First-principles data

- ZrIn$_{2}$Al (I4/mmm, No. 139): HSE06 near-Fermi-level density of states (DOS, window half-width ≈ 0.2 eV) 0.276 states/eV per atom, Fermi-surface average of v$_{F}$ 7.858 10⁵ m/s
- Ti4CoGe3 (I4/mcm), (101) surface, 8.8 Å film: HISS near-Fermi-level density of states (DOS, window half-width ≈ 0.2 eV) 0.453 states/eV per atom
- Zr3Pd5 (P4/mmm), (110) surface, 4.9 Å film: PBEsol near-Fermi-level density of states (DOS, window half-width ≈ 0.2 eV) 0.832 states/eV per atom
- Au$_{4}$Ag$_{3}$In$_{2}$, (001)-cut slab, about 8 Å thick (on the ordered crystal's own axes): r2SCAN (remark: doubtful) near-Fermi-level density of states (DOS, window half-width ≈ 0.2 eV) 0.366 states/eV per atom
- HfTa$_{2}$C$_{2}$ (Immm, No. 71): LDA near-Fermi-level density of states (DOS, window half-width ≈ 0.2 eV) 0.302 states/eV per atom
- TiAgAl$_{2}$ (P4mm, No. 99): r2SCAN near-Fermi-level density of states (DOS, window half-width ≈ 0.2 eV) 0.503 states/eV per atom, Fermi-surface average of v$_{F}$ 4.141 10⁵ m/s
- V2Fe3Al (P4/mmm), (110) surface, 8.0 Å film: PBEsol near-Fermi-level density of states (DOS, window half-width ≈ 0.2 eV) 0.804 states/eV per atom, maximum local spin moment 0.000 μB
- Ta$_{2}$SnSe$_{4}$ (Imm2, No. 44): r2SCAN near-Fermi-level density of states (DOS, window half-width ≈ 0.2 eV) 0.359 states/eV per atom
- TaWCo$_{4}$(10$\bar{1}$0) (P6$_{3}$mc, No. 186), 8.1 Å film: PBEsol near-Fermi-level density of states (DOS, window half-width ≈ 0.2 eV) 1.444 states/eV per atom
- SrPtAl$_{2}$Si(100) (I4mm, No. 107), 8.4 Å film: HSE06 near-Fermi-level density of states (DOS, window half-width ≈ 0.2 eV) 0.246 states/eV per atom
- Ca$_{3}$Mg$_{4}$(101) (I4/mmm, No. 139), 11.1 Å film: TASK (remark: doubtful) near-Fermi-level density of states (DOS, window half-width ≈ 0.2 eV) 0.557 states/eV per atom
- Ti$_{2}$Co$_{2}$Cu(101) (P4/mbm, No. 127), 10.5 Å film: HISS near-Fermi-level density of states (DOS, window half-width ≈ 0.2 eV) 0.409 states/eV per atom
- Pt$_{5}$Zn$_{2}$Al(100) (Pbam, No. 55), 5.4 Å film: r2SCAN (remark: doubtful) near-Fermi-level density of states (DOS, window half-width ≈ 0.2 eV) 0.439 states/eV per atom
- LaZn$_{2}$GaGe(100) (Imm2, No. 44), 8.5 Å film: BLYP (remark: doubtful) near-Fermi-level density of states (DOS, window half-width ≈ 0.2 eV) 0.473 states/eV per atom
- ScCuGe(10$\bar{1}$0) (P$\bar{6}$2m, No. 189), 16.7 Å film: HISS near-Fermi-level density of states (DOS, window half-width ≈ 0.2 eV) 0.113 states/eV per atom
- Ta$_{5}$Mo$_{2}$(001) (I4/mmm, No. 139), 11.4 Å film: HSEsol near-Fermi-level density of states (DOS, window half-width ≈ 0.2 eV) 0.557 states/eV per atom
- CoNiSi$_{4}$(100) (Pmmn, No. 59), 3.8 Å film: LDA near-Fermi-level density of states (DOS, window half-width ≈ 0.2 eV) 0.445 states/eV per atom
- BaSrPdAg(110) (F$\bar{4}$3m, No. 216), 16.2 Å film: HSE06 near-Fermi-level density of states (DOS, window half-width ≈ 0.2 eV) 0.589 states/eV per atom
- La$_{3}$Cu (P4/mmm, No. 123): r2SCAN near-Fermi-level density of states (DOS, window half-width ≈ 0.2 eV) 1.384 states/eV per atom, Fermi-surface average of v$_{F}$ 3.266 10⁵ m/s
- Ti$_{2}$MoFe(110) (P4/mmm, No. 123), 6.4 Å film: r2SCAN (remark: doubtful) near-Fermi-level density of states (DOS, window half-width ≈ 0.2 eV) 1.016 states/eV per atom, spin polarisation near the Fermi level -27.63 %, maximum local spin moment 2.610 μB
- Ta$_{3}$W$_{2}$Mo(010) (Cmmm, No. 65), 13.6 Å film: r2SCAN+SOC near-Fermi-level density of states (DOS, window half-width ≈ 0.2 eV) 0.805 states/eV per atom
- HfCo$_{6}$Zn$_{5}$, (010)-cut slab, about 12 Å thick ({110} on the underlying cubic axes): WC near-Fermi-level density of states (DOS, window half-width ≈ 0.2 eV) 1.333 states/eV per atom
- CaIn$_{3}$Bi$_{2}$(110) (C2/c, No. 15), 11.2 Å film: HISS near-Fermi-level density of states (DOS, window half-width ≈ 0.2 eV) 0.176 states/eV per atom
- CoNiAs(110) (F$\bar{4}$3m, No. 216), 3.8 Å film: vdW-DF3-opt1 near-Fermi-level density of states (DOS, window half-width ≈ 0.2 eV) 1.004 states/eV per atom